Calculated properties

Crystal  Case  Theory  Remark  Result
non-crystalline Ga-Zn oxide of metal composition Ga:Zn = 1:5  O atom (bonded to 1 Ga and 2 Zn; 2.70 Å from the defect) at interstitial H (charge -1; as H on metal; nearest metals Zn at 1.7 Å, Zn at 2.0 Å, Zn at 2.2 Å, Zn at 3.0 Å and Ga at 3.2 Å)  LAK on r2SCAN geometries  such values missed their lab check; a learned potential made the glass; usually not the lowest form at this charge  ¹⁷O quadrupole coupling constant (C_Q) 4.45 MHz
tetragonal (P42/nmc) HfO2 with Pr on 6.25% of the cation sites and compensating vacancies on 1.56% of the O sites  stress-free, one quasi-random Hf30Pr2O63 cell  HSE06 hybrid DFT  not checked against measurements; the tetragonal cell is distorted, and is tetragonal only on average; 4f levels left out  calculated band gap (counting any defect levels) 5.9 eV